r2SCAN meta-GGA gives Hf5Si3B [P6_3/mcm, no. 193] a magnetic moment per atom of 0.00 μB per atom. r2SCAN meta-GGA predicts that W2HfMg4O12 [R-3, no. 148] has a heat of formation of -2.87 eV per atom.